the decomposition of surface-bound MoO2F2 to surface-bound MoOF2 and O on Mo(110) with 10.7 coadsorbed F atoms per nm² (slab cell with a surface area of 1.12 nm²) was studied in r²SCAN+rVV10//rev-vdW-DF2 (remark: the same calculation in rev-vdW-DF2 missed its lab check on clean surfaces' barriers; the layer has a lower arrangement that the search missed; the layer rearranges into a higher form than its reference, and a lower one may exist; only an estimate, as no saddle converged), where its energy of the transition state relative to the gas-phase reactant equals -3.39 eV. Within optB88-vdW//rev-vdW-DF2, the reaction Ru(C2H5)Cp(CO)2* → Ru(C2H5)Cp(CO)* + CO* on Ru(0001) precovered with 10.1 O per nm² (slab cell with a surface area of 1.59 nm²) (remark: the same calculation in rev-vdW-DF2 missed its lab check on clean surfaces' barriers; any barrier to entering the layer is left out) is found to have an energy of the transition state relative to the gas-phase reactant of -1.12 eV. SiH3N(CH3)2(ads) → SiH2N(CH3)2(ads) + H(ads) on Si-terminated TaSi2(10-12), CH3-precovered at 7.9 nm⁻² (slab cell with a surface area of 1.53 nm²) was studied in RPBE//rev-vdW-DF2 (remark: the layer has a lower arrangement that the search missed; the surface itself rearranges), where its energy of the transition state relative to the gas-phase reactant equals 2.35 eV. decomposition of Mo(PF3)6* to Mo(PF3)5* + PF3* on t-MoSi2(112) with Si termination and a precoverage of 3.6 I/nm² (slab cell with a surface area of 1.65 nm²) was studied in RPBE//rev-vdW-DF2 (remark: the surface itself rearranges; only an estimate, as no saddle converged), where its energy of the transition state relative to the gas-phase reactant equals 5.62 eV and its energy of the transition state less that on the clean surface, both relative to the gas equals 3.65 eV. the transfer of one fluorine atom from IrF6* to the surface, leaving IrF5*, on IrAl(110) (Al/Ir-terminated, 6.8 preadsorbed CH3/nm²) (slab cell with a surface area of 1.02 nm²) was studied in optB88-vdW//rev-vdW-DF2 (remark: the same calculation in rev-vdW-DF2 missed its lab check on clean surfaces' barriers; the saddle has no imaginary mode on a rigid slab; any barrier to entering the layer is left out), where its energy of the transition state relative to the gas-phase reactant equals -4.07 eV. the reaction Ti(CH3)Cl3* → Ti(CH3)Cl2* + Cl* on Si-terminated C54-TiSi2(111) precovered with 17.6 H per nm² (1.36 nm² cell) was studied in optB88-vdW//rev-vdW-DF2 (remark: the same calculation in rev-vdW-DF2 missed its lab check on clean surfaces' barriers; the layer has a lower arrangement that the search missed; the barrier may be far too high, as the path may not begin at the reactant's lowest pose; the saddle has no imaginary mode on a rigid slab; the surface itself rearranges; the search may have missed a lower arrangement of the layer; may include a further rebuilding of the surface), where its energy of the transition state relative to the gas-phase reactant equals 0.26 eV and its energy of the transition state less that on the clean surface, both relative to the gas equals 0.60 eV. Within rev-vdW-DF2, the bond-breaking step HCOOH* → HCOO* + hydrogen adatom on rhodium (111) with a preadsorbed PF3 density of 3.0 nm⁻² (slab cell with a surface area of 1.01 nm²) (remark: this method missed its lab check on clean surfaces' barriers; any barrier to entering the layer is left out) is found to have an energy of the transition state relative to the gas-phase reactant of -0.37 eV. Cu(hfac)(cod)* → Cu(cyclo[CH2CH2CHCHCH2CHCHCH])(hfac)* + H* on the Al-terminated θ-CuAl2(001) surface with 1.6 CH3CH(CH2)CH3 nm⁻² preadsorbed (1.83 nm² cell, cod: 1,5-cyclooctadiene, hfac: hexafluoroacetylacetonate) was studied in rev-vdW-DF2 (remark: this method missed its lab check on clean surfaces' barriers; the layer has a lower arrangement that the search missed), where its energy of the transition state relative to the gas-phase reactant equals -1.97 eV. Within r²SCAN+rVV10//rev-vdW-DF2, the surface reaction SiCl2I2(ads) → SiClI2(ads) + Cl(ads) on ScSi(010) with mixed Sc/Si termination (c < a < b) (remark: the same calculation in rev-vdW-DF2 missed its lab check; a lower path, on which other bonds change too, may exist; it probably has a faster way to split; only an estimate, as no saddle converged; a reactant or product has no intact minimum) is found to have an energy of the transition state relative to the gas-phase reactant of -0.63 eV. Within RPBE//rev-vdW-DF2, the elementary step *SiCl3F → *SiCl3 + *F on the Ni/Si-terminated (010) facet of NiSi in the cell setting with b < a < c (remark: only an estimate, as no saddle converged) is found to have an energy of the transition state relative to the gas-phase reactant of 1.01 eV. Within r²SCAN+rVV10//rev-vdW-DF2, SiH2I2* → SiH2I* + I* on F-precovered, Si-terminated Mo3Si(110) (14.8 F/nm²) (slab cell with a surface area of 1.35 nm²) (remark: the same calculation in rev-vdW-DF2 missed its lab check on clean surfaces' barriers; the layer has a lower arrangement that the search missed; the surface itself rearranges; counts from the reactant's rearranged layer; the top may be too high, as its layer is in a higher form than the reactant's; may include a further rebuilding of the surface; only an estimate, as no saddle converged) is found to have an energy of the transition state relative to the gas-phase reactant of 1.80 eV. the reaction Ir(CH2CHCH2)3* → Ir(CH2CHCH2)2(CH2CCH2)* + H* on Ir(111) precovered with 1.9 CH2CHCH2 per nm² (1.61 nm² cell) was studied in r²SCAN+rVV10//rev-vdW-DF2 (remark: the same calculation in rev-vdW-DF2 missed its lab check on clean surfaces' barriers; any barrier to entering the layer is left out), where its energy of the transition state relative to the gas-phase reactant equals -1.10 eV. Within optB88-vdW//rev-vdW-DF2, the reaction Al(C2H5)3* → Al(C2H5)2* + C2H5* on Al-terminated γ-TiAl(110) precovered with 17.5 F per nm² (slab cell with a surface area of 1.37 nm²) (remark: the same calculation in rev-vdW-DF2 missed its lab check on clean surfaces' barriers; the layer has a lower arrangement that the search missed; the barrier may be too high, as the path starts above the reactants' lowest state; the surface itself rearranges; the search may have missed a lower arrangement of the layer; may include a further rebuilding of the surface; any barrier to entering the layer is left out) is found to have an energy of the transition state relative to the gas-phase reactant of -0.58 eV. Within rev-vdW-DF2, Si3H8* → SiH3SiHSiH3* + H* on Ni-precovered, Si-terminated NiSi2(111) (15.6 Ni/nm²) (slab cell with a surface area of 1.15 nm²) (remark: this method missed its lab check on clean surfaces' barriers; the barrier may be far too high, as the path may not begin at the reactant's lowest pose) is found to have an energy of the transition state relative to the gas-phase reactant of -2.80 eV. Within optB88-vdW//rev-vdW-DF2, the reaction Pt(CH3)3(Cp)* → Pt(cyclo[CCHCHCHCH])(CH3)3* + H* on Si-terminated PtSi(011) (axes b < a < c) precovered with 17.7 Pt per nm² (slab cell with a surface area of 1.58 nm²) (remark: the same calculation in rev-vdW-DF2 missed its lab check on clean surfaces' barriers; the surface itself rearranges) is found to have an energy of the transition state relative to the gas-phase reactant of -1.06 eV. Within optB88-vdW//rev-vdW-DF2, the reaction Ni(CO)4* → Ni(CO)3* + CO* on Ni-terminated δ-Ni2Si(100) (axes b < a < c) precovered with 7.6 H per nm² (1.05 nm² cell) (remark: the same calculation in rev-vdW-DF2 missed its lab check on clean surfaces' barriers; the barrier may be too high, as the path starts above the reactants' lowest state; the layer rearranges into a higher form than its reference, and a lower one may exist) is found to have an energy of the transition state relative to the gas-phase reactant of -1.40 eV. Si2H6* → SiH3SiH2* + H* on Br-precovered, Si-terminated NbSi2(10-12) (6.5 Br/nm²) (slab cell with a surface area of 1.53 nm²) was studied in optB88-vdW//rev-vdW-DF2 (remark: the same calculation in rev-vdW-DF2 missed its lab check on clean surfaces' barriers; the saddle has no imaginary mode on a rigid slab; the surface itself rearranges; any barrier to entering the layer is left out; DFT didn't follow the whole path), where its energy of the transition state relative to the gas-phase reactant equals 0.36 eV. Within r²SCAN+rVV10//rev-vdW-DF2, the formation of Al(N(CH3)2)(Cp)* and N(CH3)2* from Al(N(CH3)2)2(Cp)* on RuAl(110) terminated by both Al and Ru atoms (remark: the same calculation in rev-vdW-DF2 missed its lab check; the slab's lower magnetic state isn't used) is found to have an energy of the transition state relative to the gas-phase reactant of -3.16 eV. the reaction Al(C2H5)2(Cp)* → Al(C2H5)2* + (Cp)* on Al/Cu-terminated η2-CuAl(001) (axes b < c < a) was studied in optB88-vdW//rev-vdW-DF2 (remark: the same calculation in rev-vdW-DF2 missed its lab check), where its energy of the transition state relative to the gas-phase reactant equals -1.40 eV.